First-principles data

a-Si3N4 with 4.3 NH2/nm² and 4.3 NH/nm², etch step (*N)2SiF2 + HCl(g) → (*N)SiClF2 + *NH (HCl breaking the Si-N back bond; once the site has reacted with 1 HF), at the Si that starts bonded to F at 1.59, F at 1.60, N at 1.71 and N at 1.73 Å, whose 1.71 Å bond breaks, 1.16 nm² cell by r²SCAN+rVV10 (remark: not checked against measurements; a proton is already shared or passed in the adsorbed state; one patch of a glass that a learned potential made; one site of one small amorphous model; the surface is metastable, as it has a lower form) → ΔE_ads prior to reaction (< 0 when bound) -0.99 eV
hydroxylated wurtzite ZnO(0001) with 5.6 bridging OH/nm², reaction O-SnI3* + H2O → O-SnI2(OH)* + HI (co-reactant's ligand exchange; following O-H* + SnI4 → O-SnI3* + HI; the grafted Sn is bonded to two O of the surface; one surface proton has also moved), 1.08 nm² cell by rev-vdW-DF2//r²SCAN+rVV10 (remark: not checked against measurements; the polar slab has an unscreened field) → adsorption energy of the reactant before it reacts (negative values mean binding) -1.21 eV, reaction energy ΔE, separated reactants → separated products, at the most favorable site found 0.94 eV